[r2SCAN] Lu3Os4Si13 [Pm-3n], 189Os Mössbauer spectroscopy: quadrupole coupling (Os) = -2.18 mm/s, field gradient Vzz (Os) = -3.06 ×10²¹ V/m², field gradient's asymmetry (Os) = 0.00
[r2SCAN] LaOs4As12 [Im-3], 189Os Mössbauer spectrum: quadrupole coupling (Os) = 9.57 mm/s, field gradient Vzz (Os) = 13.4 ×10²¹ V/m², field gradient's asymmetry (Os) = 0.00
[r2SCAN] BaCoOsO6 [P312], 189Os Mössbauer spectroscopy: quadrupole coupling (Os) = -14.81 mm/s, field gradient Vzz (Os) = -20.8 ×10²¹ V/m², field gradient's asymmetry (Os) = 0.04
[r2SCAN] Li4GdOsO6 [C2], 189Os Mössbauer spectrum: quadrupole coupling (Os) = -1.97 mm/s, field gradient Vzz (Os) = -2.76 ×10²¹ V/m², field gradient's asymmetry (Os) = 0.88
[r2SCAN] Ba2ScOsO6 [Fm-3m], 189Os Mössbauer spectrum: quadrupole coupling (Os) = -0.07 mm/s, field gradient Vzz (Os) = -0.102 ×10²¹ V/m², field gradient's asymmetry (Os) = 0.00
[r2SCAN] Na3OsO5 [P3121], 189Os Mössbauer spectroscopy: quadrupole coupling (Os) = 38.62 mm/s, field gradient Vzz (Os) = 54.2 ×10²¹ V/m², field gradient's asymmetry (Os) = 0.87
[r2SCAN+rVV10] KOsONBr5 [P-1], 189Os Mössbauer spectroscopy: quadrupole coupling (Os) = -22.18 mm/s, field gradient Vzz (Os) = -31.1 ×10²¹ V/m², field gradient's asymmetry (Os) = 0.02
[r2SCAN] CsK2OsO4 [I-4m2], 189Os Mössbauer spectrum: quadrupole coupling (Os) = 46.08 mm/s, field gradient Vzz (Os) = 64.7 ×10²¹ V/m², field gradient's asymmetry (Os) = 0.39